NH₃ on Mo(110) precovered with 1.7 ethylbenzene molecules per nm², 1.75 nm² cell, PhEt: ethylbenzene by r2SCAN+rVV10//rev-vdW-DF2 (remark: the same calculation in rev-vdW-DF2 missed its lab check on clean surfaces; the search may have missed a lower arrangement of the layer; the clean surface's cell may differ in width) -> change in adsorption energy relative to the clean surface (positive = weaker binding) 0.29 eV
atomic H adsorbed on Ru(0001) precovered with 1.9 PhEt per nm², 1.59 nm² cell, PhEt: ethylbenzene by RPBE//rev-vdW-DF2 (remark: the same calculation in rev-vdW-DF2 missed its lab check on clean surfaces; the clean surface's cell may differ in width) -> change in adsorption energy relative to the clean surface (positive = weaker binding) -0.07 eV